Simulation summary

formula & symmetry & case & theory & remark & result \\
\hline
bond scission in a free WCl₅(OH₂) molecule to form WCl₅ and H₂O & - & - & r2SCAN-D4//ωB97X-D3(BJ) & not checked against measurements & bond dissociation energy at 0 K 0.63 eV \\
polar orthorhombic (Pca21) HfO₂ with Y on 12.5% of the cation sites and Nb on 12.5% of the cation sites & - & at zero stress, single quasirandom Hf₂₄Y₄Nb₄O₆₄ supercell without domain walls, tensor axes: 1 long axis, 3 along P (P = 0 in fluorite) & DFT-LDA & not checked against measurements & piezoelectric constant e33 -1.65 C/m²; piezoelectric constant e31 -1.48 C/m²; piezoelectric constant e32 -1.47 C/m²; piezoelectric constant e15 -0.20 C/m²; piezoelectric constant e24 0.82 C/m² \\
gaseous Li(MeCp) & - & name: (methylcyclopentadienyl)lithium & B2GP-PLYP-D3(BJ)//ωB97X-D3(BJ) & not checked against measurements & vertical ionization energy 7.70 eV; adiabatic ionization energy 7.28 eV \\
ZnInGaO4 & R3m & Ge on In's site & DD-RSH-CAM & this method missed its lab check & highest stable charge 1 e; lowest stable charge 0.00 e \\
a-In-Zn-O (cation ratio In:Zn = 1:1) & - & O atom (neighbours Zn at 2.07 Å (which has 4 O), In at 2.13 Å (5 O), In at 2.14 Å (5 O), In at 2.14 Å (5 O); 2.26 Å from the defect) at an O vacancy (charge +2; the missing O was bonded to 4 In; nearest metals In at 2.3 Å, In at 2.3 Å, In at 2.3 Å, In at 2.5 Å and In at 3.3 Å) & HSE06 on r2SCAN geometries & such values missed their lab check; a learned potential made the glass; the structure isn't a minimum in HSE06; includes a lasting rearrangement of the glass; the sign means little, as η is near 1 & quadrupole coupling C_Q of ¹⁷O 2.02 MHz; field-gradient asymmetry η 0.86 \\
amorphous Al₂O₃ film surface with an areal OH density of 7.2/nm² & - & (1,3-cyclohexadiene)(p-cymene)ruthenium adsorbed, 1.11 nm² periodic slab model & transition-state theory on rev-vdW-DF2//r2SCAN+rVV10 & not checked against measurements; includes a surface proton's move; one patch of a glass that a learned potential made; the slab has a lower form & Arrhenius activation energy of molecular desorption (250 °C) 0.97 eV; log10 of the rate constant of molecular desorption in s⁻¹ (150 °C) 7.0; log10 of the rate constant of molecular desorption in s⁻¹ (250 °C) 9.2; log10 of the rate constant of molecular desorption in s⁻¹ (350 °C) 10.7; log10 of the rate constant of molecular desorption in s⁻¹ (450 °C) 11.7 \\
gas-phase reaction MgF → Mg + F & - & - & a collision-limit estimate on ωB97M-V//PBE0-D3(BJ) & not checked against measurements & log10 of an upper bound on the high-pressure rate constant in s⁻¹ (200 °C) -31.2; log10 of an upper bound on the high-pressure rate constant in s⁻¹ (300 °C) -23.2; log10 of an upper bound on the high-pressure rate constant in s⁻¹ (400 °C) -17.6 \\
anatase polymorph of TiO₂ doped substitutionally with 2 Y (for Ti) and interstitially with 2 Li per 8 formula units & - & most stable configuration found, cell and ions fully relaxed, P-1 symmetry & r2SCAN+rVV10 & not checked against measurements; the anatase cell is partly reconstructed & mean bond length of Ti 1.916 Å; effective coordination number of Ti 5.2; mean bond length of Y 2.328 Å; effective coordination number of Y 6.7; mean bond length of Li 1.912 Å; effective coordination number of Li 5 \\
the gas-phase dissociation (SiH3)2O → SiH2(OSiH3) + H & - & - & B2GP-PLYP-D3(BJ)//ωB97X-D3(BJ) & not checked against measurements & bond dissociation energy at 0 K 3.86 eV \\
a-Al₂O₃/a-InGaZn₄O₇ stack & - & Zn atom (bonded to 1 H at 1.69 Å and 3 O at 1.92 to 1.98 Å; bonded to the added H; 1.4 Å into the amorphous InGaZn4O7 from the interface) at an O vacancy with added 2 H (charge +2; 1.4 Å into the amorphous Al2O3 from the interface) in a stack & r2SCAN ΔSCF on HSE06 geometries & atoms' shifts narrowly missed their lab check; one small model of the interface; includes a wider rearrangement of the stack & core-level Zn 2p binding-energy shift (relative to the same atom without the defect) 0.49 eV \\
gas-phase reaction SiCl3(OiPr) → SiCl2(OiPr) + Cl & - & - & PBE0-D3(BJ) & - & Si-Cl distance to the leaving ligand in the reactant 2.036 Å; total Wiberg-Mayer bond order to the leaving ligand 0.88; relaxed force constant of the bond that breaks 288 N/m; Bader charge on the leaving ligand in the reactant -0.76 e; electronic dissociation energy to unrelaxed fragments 467 kJ/mol \\
gaseous AlMe(OH) & - & name: hydroxo(methyl)aluminium & ωB97M-V//ωB97X-D3(BJ) & - & Al 3s share of the orbital emptied by vertical ionization 38 %; Al 3p share of the orbital emptied by vertical ionization 29 %; C 2p share of the orbital emptied by vertical ionization 12 %; O 2p share of the orbital emptied by vertical ionization 8 %; share of the orbital emptied by vertical ionization that lies outside the free atoms' occupied shells 8 %; root-mean-square radius of the orbital emptied by vertical ionization 1.8 Å \\
InMe3 adsorbed on bare cubic TaN(100), distorted & - & molecular adsorbate, areal density 0.65 nm⁻² & r2SCAN+rVV10 & the thin slab distorts; the surface is metastable, as it has a lower form; at best metastable, as a reacted form is lower in r2SCAN+rVV10 & deformation energy of the surface 0.26 eV; deformation energy of the adsorbate 0.64 eV; interaction energy of the deformed adsorbate and surface -2.57 eV; nonlocal dispersion term of the adsorption energy -0.63 eV \\
hydrogen-passivated Si(100)-2×1 surface with a single H on every dimer atom & - & C atom (in C2H4O2; bonded to 3 H and C) of reacted acetic acid (inserted into a surface Si-Si bond), at a coverage of 0.85/nm² & r2SCAN ΔSCF on r2SCAN+rVV10 geometries & not checked against measurements; other products may be lower & core-level C 1s binding-energy shift (relative to C bonded to 3 H and C in gaseous AcOH) -1.88 eV; initial-state part of the C 1s shift (relative to C bonded to 3 H and C in gaseous AcOH) -0.02 eV; final-state (screening) part of the C 1s shift (relative to C bonded to 3 H and C in gaseous AcOH) -1.86 eV \\
Si₀.₅Ge₀.₅(100)(2×1) with one F per dimer atom & - & etch step (*Ge)2SiF2 + H(g) → (*Ge)SiHF2 + *Ge• (H• breaking the Si-Ge back bond, from the Si side; once the site has reacted with 1 F2), four-coordinate silicon site, initial bond distances 1.58 and 1.59 Å to fluorine, 2.37 and 2.37 Å to germanium, 1.22 nm² cell & r2SCAN+rVV10 & its electronic state is in doubt; one random arrangement of the alloy & zero-point correction to the reaction energy (from the separated reactants to the product) 0.21 eV \\
CoSi2 & Fm-3m & free-standing 3.07 nm thick (111) film, 30 atomic layers, both faces Si-terminated and cut 0.77 Å above the next Co layer, 300 K, current along [10-1] & RPBE on rescaled r2SCAN geometries & not checked against measurements & ballistic conductance per width (Fermi level shifted by -0.2 eV) 30.9 G₀/nm; ballistic conductance per width (Fermi level shifted by -0.1 eV) 30.2 G₀/nm; ballistic conductance per width (Fermi level shifted by +0.1 eV) 28.1 G₀/nm; ballistic conductance per width (Fermi level shifted by +0.2 eV) 25.7 G₀/nm \\
the aqueous cleavage of the Si-Si bond of SiH(SiH3)2-SiH3 (a cluster model of silicon) by water & - & 3 further explicit waters, in pure water, direct path with no adduct & B3LYP-D4/C-PCM & this method missed its lab check & Gibbs energy rise at 25 °C (between the two points that set ωB97M-V's barrier) 156.3 kJ/mol \\
HfSiO₄ & I4₁/amd & Ti replacing Hf, charge 0, atom: Si with 4 O at 1.63 to 1.64 Å, 3.6 Å from the defect & r2SCAN ΔSCF & such values missed their lab check; the frozen core may make Si's shifts 10 to 20% too large & core-level Si 2p binding-energy shift (relative to the perfect crystal) 0.01 eV; initial-state part of the Si 2p shift (relative to the perfect crystal) 0.06 eV; final-state (screening) part of the Si 2p shift (relative to the perfect crystal) -0.05 eV \\
GeSi3 & P-4m2 & Hf on Si's site, an ordered alloy, on the 2g site with 2 Si + 2 Ge neighbours at a mean 2.38 Å & HSE06 hybrid DFT & - & distance from the Hf atom to its nearest neighbour, Ge (charge 0) 2.61 Å; displacement of the Hf atom from the lattice site (charge 0) 0.02 Å \\
gas-phase dissociative electron attachment e⁻ + AlCpMe2 → AlCpMe + CH3⁻ & - & - & PBE0-D3(BJ)//ωB97X-D3(BJ) & not checked against measurements & thermochemical threshold energy at 0 K 3.23 eV \\
gas-phase reaction Ru(EtCp)(dmpd) + SiH(NH2)3 → RuH(dmpd) + Si(NH2)3(cyclo[C(CH2CH3)CHCHCHCH]) & - & second reactant: a molecular model of a hydride on nitride; surface modeled: silicon nitride; dmpd: 2,4-dimethylpentadienyl & transition-state theory with Eckart tunneling on r2SCAN-D4//ωB97X-D3(BJ) & not checked against measurements; in ωB97M-V at 300 °C it's limited by the products' separation, so only an upper bound; another of the model's groups binds in the highest saddle, which may lie too low & log10 of the rate constant in cm³ molecule⁻¹ s⁻¹ (100 °C, high-pressure limit) -47.7; log10 of the rate constant in cm³ molecule⁻¹ s⁻¹ (200 °C, high-pressure limit) -39.2; log10 of the rate constant in cm³ molecule⁻¹ s⁻¹ (300 °C, high-pressure limit) -33.7; log10 of the rate constant in cm³ molecule⁻¹ s⁻¹ (400 °C, high-pressure limit) -30.2 \\
gas-phase ion-pair formation e⁻ + MoOCl(NEt2) → MoO(NEt2)⁺ (rearranged) + Cl⁻ + e⁻ & - & - & PBE0-D3(BJ)//ωB97X-D3(BJ) & not checked against measurements; a ground state's spin is unsure & thermochemical threshold energy at 0 K 7.60 eV \\
homogeneous gas reaction in which Rh(CH₂CHCH₂)₃ and BCl₃ swap ligands to yield Rh(CH₂CHCH₂)₂Cl and BCl₂CH₂CHCH₂ & - & - & transition-state theory with Eckart tunneling on PW6B95-D3(BJ)//ωB97X-D3(BJ) & not checked against measurements; overstated, as the saddle lies below the reactants & log10 of the rate constant in cm³ molecule⁻¹ s⁻¹ (100 °C, high-pressure limit) -14.7; log10 of the rate constant in cm³ molecule⁻¹ s⁻¹ (200 °C, high-pressure limit) -15.0; log10 of the rate constant in cm³ molecule⁻¹ s⁻¹ (300 °C, high-pressure limit) -15.1; log10 of the rate constant in cm³ molecule⁻¹ s⁻¹ (400 °C, high-pressure limit) -15.1 \\
a-Si₃N₄ surface bearing 4.3 NH₂ groups and 4.3 NH groups per nm² & - & reaction N-H* + SiH3(nBu) → N-SiH2(nBu)* + H2 (SiH3(nBu) = butylsilane), 1.16 nm² periodic slab model & ωB97M-V//r2SCAN+rVV10 & not checked against measurements; its edge-sharing tetrahedra may be unusually reactive; one patch of a glass that a learned potential made; the slab has a lower form & reaction energy (from the separated reactants to the adsorbed products) -1.03 eV; reaction energy (from the separated reactants to the separated products) -0.95 eV; desorption energy of the gaseous product 0.08 eV \\